[r²SCAN] Sn4AlCsGe (Fdd2, #43), (012)-oriented surface: surface energy γ = 0.47 J m-2
[r²SCAN+U] TiPt2O6 (P42/mnm, #136), (110)-oriented surface: surface energy γ = 1.45 J m-2
[r²SCAN+rVV10] Al9Sb5Te6 (Pmm2), (010) surface: surface energy γ = 0.49 J m-2
[r²SCAN] post-perovskite calcium iridate, (011)-oriented surface: surface energy γ = 1.31 J m-2
[r²SCAN] RbB2PO6 (Pna21), (010) surface: surface energy γ = 0.35 J m-2
[r²SCAN] HgP2 (Pna21, #33), (111)-oriented surface (remark: may be polar): surface energy γ = 0.52 J m-2
[r²SCAN] YTiTaO6 (yttrium titanium tantalate) (P2/m, #10), (111)-oriented surface: surface energy γ = 0.91 J m-2
[r²SCAN+rVV10] Al2NiZr (Cmcm, #63), (130)-oriented surface, without spin polarization: surface energy γ = 2.09 J m-2
[r²SCAN+rVV10] Mg2NaK3Si2O8 (P-4, #81), (101)-oriented surface (remark: perhaps lowered by a distortion): surface energy γ = 0.98 J m-2
[r²SCAN+rVV10] MgAg2SiTe4 (I-4, #82), (101)-oriented surface: surface energy γ = 0.41 J m-2
[r²SCAN+rVV10] MgAg2SiS4 (I-4, #82), (112)-oriented surface: surface energy γ = 0.73 J m-2
[r²SCAN] CdP2 (I4122), (411) surface: surface energy γ = 0.73 J m-2
[r²SCAN] PdLi3 (Fm-3m, #225), (331)-oriented surface: surface energy γ = 0.71 J m-2
[r²SCAN] CrF2 (chromium(II) fluoride) (P42/mnm, #136), (110)-oriented surface: surface energy γ = 0.19 J m-2
[r²SCAN+rVV10] TlI3 (thallium triiodide) (P-3c1, #165), (01-12)-oriented surface: surface energy γ = 0.24 J m-2
[r²SCAN] NiHf3Ge3 (C2/m, #12), (20-1)-oriented surface, without spin polarization: surface energy γ = 1.53 J m-2
[r²SCAN] L12 ZnCu3, (110)-oriented surface: surface energy γ = 1.68 J m-2
[r²SCAN+rVV10] SbI4 (P-43m), (311) surface: surface energy γ = 0.10 J m-2
[r²SCAN] hexagonal BaTiO3 (P63/mmc), (11-26) surface: surface energy γ = 1.23 J m-2
[r²SCAN] Mg2YSi2 (P4/mmm, #123), (110)-oriented surface: surface energy γ = 1.04 J m-2
[r²SCAN] chalcopyrite AlGaAs2, (102)-oriented surface: surface energy γ = 0.79 J m-2
[r²SCAN+rVV10] Si2TeS3 (P21/c, #14), (21-1)-oriented surface: surface energy γ = 0.52 J m-2
[r²SCAN] Sn5SrBa4O15 (P4/mmm, #123), (101)-oriented surface (remark: may be polar): surface energy γ = 1.44 J m-2
[r²SCAN] AuSi2P3 (Imm2), (001) surface: surface energy γ = 0.70 J m-2